DFT results

At the DFT (r2SCAN) level, Co2Ti3 [P4/mmm] (ISPIN = 1) shows a crystal density of 6.36 g/cc, a cohesive energy E_c of 4.90 eV atom⁻¹ and a total density of states (TDOS) at E_F of 1.06 per eV per atom.

According to DFT (r2SCAN), InBa3N [C2/m] has a crystal density of 4.95 g/cc, an E_compound − E_competing phases of -11 meV per atom, a cohesive energy E_c of 3.26 eV atom⁻¹ and a total density of states (TDOS) at E_F of 0.42 per eV per atom.

At the DFT (r2SCAN) level, Fe8TaHf3 [P3m1] shows a crystal density of 11.27 g/cc, an E_compound − E_competing phases of 16 meV per atom, a cohesive energy E_c of 5.56 eV atom⁻¹ and a total density of states (TDOS) at E_F of 0.57 per eV per atom.

At the r²SCAN+rVV10 level, GeSeS [I212121] shows a crystal density of 4.04 g/cc, an E_compound − E_competing phases of 4 meV per atom and a cohesive energy E_c of 3.63 eV atom⁻¹. In the lab, GeSeS (α) shows a density of 4 g/cm³.

According to r²SCAN+rVV10, chalcopyrite SnMgAs2 has a crystal density of 4.45 g/cc, an E_compound − E_competing phases of -23 meV per atom and a cohesive energy E_c of 3.24 eV atom⁻¹.

At the r²SCAN+U+rVV10 level, Mo2MgO4 [Fd-3m] shows a crystal density of 5.54 g/cc and an E_compound − E_competing phases of 6 meV per atom.

At the DFT (r2SCAN) level, PtOsNb6 [Pm-3] shows a crystal density of 11.39 g/cc, an E_compound − E_competing phases of -9 meV per atom, a cohesive energy E_c of 6.92 eV atom⁻¹ and a total density of states (TDOS) at E_F of 0.57 per eV per atom.

At the DFT (r2SCAN) level, Y3In [P63/mmc] shows a crystal density of 5.43 g/cc, an E_compound − E_competing phases of 20 meV per atom, a cohesive energy E_c of 4.04 eV atom⁻¹ and a total density of states (TDOS) at E_F of 0.76 per eV per atom.

At the r²SCAN+U+rVV10 level, 2H-AlCuO2 [P63/mmc] shows a crystal density of 5.18 g/cc and an E_compound − E_competing phases of -20 meV per atom. As measured, AlCuO2 (delafossite, R-3m) has a density of 5.06 g/cm³.

According to DFT (r2SCAN), Nd2ZnSi3 [P6/mmm] has a crystal density of 5.90 g/cc, an E_compound − E_competing phases of 18 meV per atom and a total density of states (TDOS) at E_F of 0.24 per eV per atom.

According to DFT (r2SCAN), Ga2AuGd [Cmcm] has a crystal density of 10.58 g/cc, an E_compound − E_competing phases of 7 meV per atom, a cohesive energy E_c of 3.98 eV atom⁻¹ and a total density of states (TDOS) at E_F of 0.29 per eV per atom.

At the DFT (r2SCAN) level, Sc3Se [P-6m2] shows a crystal density of 3.78 g/cc, an E_compound − E_competing phases of 83 meV per atom, a cohesive energy E_c of 4.49 eV atom⁻¹ and a total density of states (TDOS) at E_F of 0.69 per eV per atom.

According to DFT (r2SCAN), BiLiSi2O6 [C2/c] has a crystal density of 5.25 g/cc, an E_compound − E_competing phases of 28 meV per atom and a cohesive energy E_c of 5.53 eV atom⁻¹.

At the r²SCAN+rVV10 level, BiLaOSe2 [P4/nmm] shows a crystal density of 6.97 g/cc, an E_compound − E_competing phases of -6 meV per atom and a cohesive energy E_c of 4.95 eV atom⁻¹.

According to r²SCAN+rVV10, SrTiP2O8 [C2/c] has a crystal density of 3.53 g/cc, an E_compound − E_competing phases of -11 meV per atom and a cohesive energy E_c of 6.06 eV atom⁻¹. Experiment gives it a density of 3.492 g/cm³ (single crystal, 298 K, X-ray density, single-crystal X-ray diffraction).

At the DFT (r2SCAN) level, In5CdO8 [F-43m] shows a crystal density of 6.88 g/cc, an E_compound − E_competing phases of 54 meV per atom, a cohesive energy E_c of 4.25 eV atom⁻¹ and a total density of states (TDOS) at E_F of 0.08 per eV per atom.

According to optB86b-vdW, PtNa2S2 [Cmc21] has a crystal density of 5.08 g/cc and an E_compound − E_competing phases of -29 meV per atom.

According to r²SCAN0, ordered Sr2Ge0.125Si0.875O4 [P1] has a crystal density of 4.66 g/cc and an E_compound − E_competing phases of 2 meV per atom.

At the DFT (r2SCAN) level, Zr3NiN3 [P4/mmm] shows a crystal density of 7.33 g/cc, an E_compound − E_competing phases of 19 meV per atom, a cohesive energy E_c of 6.80 eV atom⁻¹ and a total density of states (TDOS) at E_F of 0.23 per eV per atom.

At the r²SCAN+rVV10 level, stannite CuZn2GaSe4 [I-42m] shows a crystal density of 5.48 g/cc, an E_compound − E_competing phases of 4 meV per atom and a cohesive energy E_c of 3.36 eV atom⁻¹.

At the DFT (r2SCAN) level, Al3MoTm2 [R-3m] shows a crystal density of 7.33 g/cc, an E_compound − E_competing phases of 5 meV per atom and a total density of states (TDOS) at E_F of 0.61 per eV per atom.

According to r²SCAN+rVV10, La5YS8 [I-4] has a crystal density of 5.33 g/cc, an E_compound − E_competing phases of 51 meV per atom, a cohesive energy E_c of 6.04 eV atom⁻¹ and a total density of states (TDOS) at E_F of 0.87 per eV per atom.

At the DFT (r2SCAN) level, CrB-type YSi shows a crystal density of 4.47 g/cc, an E_compound − E_competing phases of -77 meV per atom, a cohesive energy E_c of 5.29 eV atom⁻¹ and a total density of states (TDOS) at E_F of 0.48 per eV per atom. In the lab, YSi (Cmcm) shows a density of 4.53 g/cm³ (X-ray).

At the r²SCAN+rVV10 level, Ta3PdS6 [P6322] (ISPIN = 1) shows a crystal density of 7.85 g/cc, a cohesive energy E_c of 5.91 eV atom⁻¹ and a total density of states (TDOS) at E_F of 0.669 per eV per atom.

At the DFT (r2SCAN) level, ordered AuIn0.5Ga0.5 [P21/m] shows a crystal density of 12.31 g/cc, an E_compound − E_competing phases of 24 meV per atom, a cohesive energy E_c of 3.25 eV atom⁻¹ and a total density of states (TDOS) at E_F of 0.28 per eV per atom.

At the r²SCAN+rVV10 level, SrTlCl3 [Cmcm] shows a crystal density of 4.38 g/cc, an E_compound − E_competing phases of 44 meV per atom and a cohesive energy E_c of 3.86 eV atom⁻¹.

At the DFT (r2SCAN) level, FeCd7Ag16Si8O32 [C2] shows a crystal density of 6.44 g/cc, an E_compound − E_competing phases of 76 meV per atom and a cohesive energy E_c of 4.39 eV atom⁻¹.

At the DFT (r2SCAN) level, AuCeSb [P63/mmc] shows a crystal density of 9.59 g/cc, an E_compound − E_competing phases of -15 meV per atom, a cohesive energy E_c of 4.35 eV atom⁻¹ and a total density of states (TDOS) at E_F of 0.05 per eV per atom.

At the DFT (r2SCAN) level, NiHfSi [Pnma] shows a crystal density of 10.20 g/cc, an E_compound − E_competing phases of -45 meV per atom, a cohesive energy E_c of 6.16 eV atom⁻¹ and a total density of states (TDOS) at E_F of 0.12 per eV per atom.

At the r²SCAN+U level, LiBaNiAs2O8 [P1] shows a crystal density of 4.90 g/cc.

According to DFT (r2SCAN), Sn8Al15CoO32 [P1] has a crystal density of 4.04 g/cc, an E_compound − E_competing phases of 112 meV per atom and a cohesive energy E_c of 5.71 eV atom⁻¹.

According to r²SCAN+rVV10, SnAl2I8 [C2/m] has a crystal density of 4.25 g/cc, an E_compound − E_competing phases of 11 meV per atom and a cohesive energy E_c of 2.74 eV atom⁻¹.